First-principles data

## MgZnO2 (space group Pmc21), Ru on Zn's site, an ordered alloy
DD-RSH-CAM results
q_max (stable charge states): 3 e
lowest stable net charge: 0.00 e

## N-incorporated SiO2 on 4H-SiC(11-20), Si atom (bonded to 1 H at 1.75 Å and 4 C at 1.90 to 1.96 Å; bonded to the added H; 5.2 Å into the 4H-SiC from the interface) at interstitial H (charge -1; 3.8 Å into the 4H-SiC from the interface) in a stack
PBEsol ΔSCF on HSE06 geometries results
remark: atoms' shifts narrowly missed their lab check; one small model of the interface; the frozen core made Si's shifts 12% too large in test molecules
Si 2p binding energy minus its average over interior sites of the 4H-SiC without the defect: -0.54 eV
initial-state component of the Si 2p binding-energy shift, referenced to the average peak position inside pristine 4H-SiC: -0.48 eV
final-state shift ΔE_final(Si 2p) vs. the mean line inside defect-free 4H-SiC: -0.06 eV

## wurtzite OZn (space group P63mc), Na-S pair (Na_Zn–S_O), charge +1, atom: O with 1 S at 1.73 Å, 2 Zn at 2.06 to 2.08 Å and 1 Na at 2.19 Å, 1.6 Å from the defect
PBEsol ΔSCF on r²SCAN geometries results
remark: such values missed their lab check
O 1s core-level binding energy shift from the defect-free crystal: 1.34 eV

## ordered Hf0.5Zr0.5O2 (space group Pc), F-Y pair (F_O–Y_Zr), polar orthorhombic phase, Hf and Zr in alternate (001) planes, charge +1, spin 1/2, on the O site with 1 Hf and 2 Zr at a mean 2.11 Å, about C1 symmetry, nucleus: Hf with 7 O at 2.04 to 2.22 Å, 2.17 Å from the atom with the most spin
PBEsol on HSE06 geometries results
remark: a lower, rearranged state exists
integrated spin magnetization in the atom's Voronoi volume: -0.011 electrons

## hydroxylated monoclinic HfO2(001), with 7.6 bridging OH per nm², band of the O-H stretch of weakly hydrogen-bonded OH bonded to two Hf (one mode per cell) at the reacting site after the step O-H* + MoO2Cl2 → O-MoO2Cl* + HCl, 1.1 nm² cell
DFT-PBEsol results
remark: such values missed their lab check in r2SCAN+rVV10; the product may have lower forms
vibrational frequency in the harmonic approximation: 3565 cm-1

## periclase (MgO), B-Sc pair (B_Mg–Sc_Mg), charge 0
DFT-r2SCAN results
remark: such values missed their lab check
ΔEB(O 1s) w.r.t. perfect bulk (initial-state approx., 1 atom, 1.8 Å from defect center): -0.62 eV
ΔEB(O 1s) w.r.t. perfect bulk (initial-state approx., 1 atom, 2.0 Å from defect center): -0.73 eV
ΔEB(O 1s) w.r.t. perfect bulk (initial-state approx., 1 atom, 2.3 Å from defect center): 1.26 eV
ΔEB(O 1s) w.r.t. perfect bulk (initial-state approx., 1 atom, 2.4 Å from defect center): 0.53 eV
ΔEB(O 1s) w.r.t. perfect bulk (initial-state approx., 1 atom, 2.6 Å from defect center): 1.12 eV
ΔEB(O 1s) w.r.t. perfect bulk (initial-state approx., 1 atom, 2.9 Å from defect center): -0.86 eV

## surface reaction HCHO_ads → HCO_ads + H_ads on Ru(0001) with 2.9 × 10¹⁴ cm⁻² of preadsorbed CH2CHCH2, 1.02 nm² cell
harmonic transition-state theory on rev-vdW-DF2 results
remark: this method missed its lab check on clean surfaces' barriers; an adsorbed state may be short-lived
log10(k_rev/s⁻¹) at 300 °C, per site at unit coverages: 8.1

## m-O2Zr, C-Ti pair (C_O–Ti_Zr), charge -1, spin 1/2, on the O site with 4 Zr at a mean 2.21 Å, about C1 symmetry
DD-PBE0 on HSE06 geometries results
remark: this charge is never the stable one
total spin population on the C atoms: 0.70 electrons
total spin population on the O atoms: 0.20 electrons
total spin population on the Ti atoms: -0.03 electrons
total spin population on the Zr atoms: 0.13 electrons

## α-Al2O3, Ca-F pair (Ca_Al–F_O), charge +1, spin 1/2, about C1 symmetry, nucleus: O with 3 Al at 1.86 to 1.95 Å, 1 O at 2.12 Å and 1 Ca at 2.13 Å, 2.12 Å from the atom with the most spin
r²SCAN on HSE06 geometries results
¹⁷O nuclear quadrupole coupling e²Qq/h: -5.85 MHz
integrated spin magnetization in the atom's Voronoi volume: 0.403 electrons

## HfF4 (-111), reaction Hf(NMe2)2* + 2 F* → Hf vacancy + HfF2(NMe2)2(g) at a top Hf atom (originally bonded to 6 F), 1.78 nm² cell
RPBE//r²SCAN+rVV10 results
remark: not checked against measurements; a state may be metastable
E_des of the etch product: 1.08 eV

## As_2O≡Ga• centre near the interface of Al2O3 on cation-terminated In0.5Ga0.5As(001), 0.5 Å into the In0.5Ga0.5As from interface 2, the lower cation-terminated (001) face of In0.5Ga0.5As against Al2O3, total charge 0, reaction: Ga• + HF → Ga-F + H
RPBE results
remark: one path at one site in one model; not checked against measurements
reaction energy for infinitely separated reactants and products: 1.00 eV

## rutile TiO2 supercell (8 formula units) containing 1 oxygen vacancy and 2 Al substituting for Ti, lowest arrangement found, (101) film clamped to the lattice of RuO2, space group P1
DFT (LDA) results
remark: not checked against measurements; the film keeps a shear from its dopants' order
in-plane film strain due to the basal lattice mismatch (positive if tensile): -1.63 %
εin-plane imposed through lattice constant c (tensile strain positive): 5.13 %